Calculations on O4SSb4Te (Cmmm, orthorhombic) with HSE06 yield a lowest zone-center optical phonon frequency (negative if imaginary) of -135.7 cm^-1.

Calculations on Ba2Cu3P (Pmm2, orthorhombic) (on the lattice of Ba2Pd3P) with LDA yield a calculated band-gap energy of 0.00 eV.

Calculations on IrRh (I41/amd) with HSE06 (remark: doubtful: it includes the strain energy of another functional's geometry) yield an enthalpy of formation of -0.02 eV atom⁻¹.

With HSE12s, we obtain for Ac2SeSBr2 (P-4m2) a calculated band-gap energy of 3.79 eV.

With PBEsol, we obtain for Cd2Ir (Fm-3m, cubic) an enthalpy of formation of 0.37 eV atom⁻¹.

Calculations on LaN2Sc (Cmmm, orthorhombic) with r2SCAN yield an enthalpy of formation of -1.60 eV atom⁻¹.

With WC, we obtain for NbV (P4/nmm, tetragonal) a density of states within about 0.2 eV of the Fermi energy of 1.553 states/eV per atom and a ⟨v_F⟩ of 3.821 10⁵ m/s.

Calculations on Mg3Te5Zn2 (I-4m2, tetragonal) with PBEsol yield a mean high-frequency relative permittivity of 6.867 and a polarization-averaged long-wavelength refractive index of 2.620.

With LDA, we obtain for AlRu2 (P-3m1, trigonal) (remark: not the ground state) a magnetic moment per atom of 0.29 Bohr magnetons per atom.

Calculations on La2Au4Zn2GaSn (C222) with mBEEF yield a mean atomic volume of 21.4 Å³ per atom.

With PBEsol, we obtain for LaScSi (I4/mmm, tetragonal) a density of states within about 0.2 eV of the Fermi energy of 1.245 states/eV per atom, a Hill shear modulus of 24.75 GPa, an E_VRH of 65.76 GPa, a C11 of 102.6 GPa, a C12 of 46.57 GPa and a C13 of 37.44 GPa.

Calculations on NbSnTa (I4mm, tetragonal) with PBEsol yield a lowest zone-center optical phonon frequency (negative if imaginary) of 152.5 cm^-1, a basal-plane ρ_e-ph at 300 K of 23.98 micro-ohm cm, a phonon-limited resistivity along the c axis at 300 K of 18.59 micro-ohm cm, an electron-phonon coupling strength λ of 0.307 and an electron mean free path at 300 K of 7.818 nm.